{"formula": "CoHoC2", "sg": "Amm2, orthorhombic", "xc": "r2SCAN", "unscreened Drude ħω_p [eV]": 2.29, "lowest unscreened intraband plasma energy over electric-field directions [eV]": 2.06, "lowest plasmon energy [eV]": 17.76, "solar absorptance of an opaque sample [%]": 56, "daylight transmittance of a 10 nm film [%]": 39, "width of the hyperbolic frequency range [eV]": 0.39}
{"formula": "TbSnGe", "sg": "Cmcm", "xc": "r2SCAN", "density of states at the Fermi level [per eV per atom]": 0.40}
{"formula": "FeCa2SbO6", "sg": "I4/m, tetragonal", "xc": "r²SCAN+U", "electron effective mass [m0]": 1.80}
{"formula": "CuMg3Cl8", "sg": "C2/m", "xc": "r²SCAN+rVV10", "energy above the convex hull [meV per atom]": 18, "cohesion energy [eV atom⁻¹]": 3.53, "ρ [g/cm³]": 2.68}
{"formula": "EuPdCuP2", "sg": "I-4m2", "xc": "r2SCAN", "Eu-site V_zz [×10²¹ V/m²]": -1.76, "(V_xx − V_yy)/V_zz at the Eu site": 0.00, "magnitude of C_Q(Eu) [MHz]": 38.4, "highest NQR transition frequency for Eu [MHz]": 11.5, "Cu-site V_zz [×10²¹ V/m²]": 0.31, "(V_xx − V_yy)/V_zz at the Cu site": 0.00}
{"formula": "UMnAgSe4", "sg": "Imma, orthorhombic", "xc": "r2SCAN", "net magnetization [T]": 0.40, "Fermi-level spin polarization [%]": 100}
{"formula": "RuLa3C3", "sg": "Cmcm, orthorhombic", "xc": "r2SCAN", "bulk resistivity times mean free path along the axis where the product is largest [×10⁻¹⁶ Ω m²]": 61.0}
{"formula": "C14H12O4S", "sg": "Cc", "xc": "r²SCAN+rVV10", "energy above the convex hull [meV per atom]": 261, "cohesion energy [eV atom⁻¹]": 5.05, "ρ [g/cm³]": 1.56}
{"formula": "Fe2SrO4", "sg": "P21/c, monoclinic", "xc": "r²SCAN+U", "density of states effective mass for electrons [m0]": 22, "conduction-band effective DOS at 300 K [per cm³]": 2.6e+21, "CB1–CB2 separation within the CBM spin channel [eV]": 0.00, "hole eff. mass [m0]": 12, "density of states effective mass of holes [m0]": 8.2, "valence-band effective DOS at 300 K [per cm³]": 5.9e+20}
{"formula": "Nb14MoIn", "sg": "P4/mmm", "xc": "r2SCAN", "bulk resistivity times mean free path along the axis where the product is largest [×10⁻¹⁶ Ω m²]": 8.85}
{"formula": "V2Tb5O12", "sg": "P-1, triclinic", "xc": "r²SCAN+U", "net magnetisation without the 4f contribution [μB per formula unit]": 0.00}
{"formula": "SnInSc", "sg": "P21/c, monoclinic", "xc": "r2SCAN", "unscreened Drude ħω_p [eV]": 3.27, "lowest unscreened intraband plasma energy over electric-field directions [eV]": 2.97, "lowest plasmon energy [eV]": 13.27, "negative of the ratio of the real to the imaginary part of the permittivity at 633 nm": 0.08, "solar absorptance of an opaque sample [%]": 37, "daylight transmittance of a 10 nm film [%]": 15}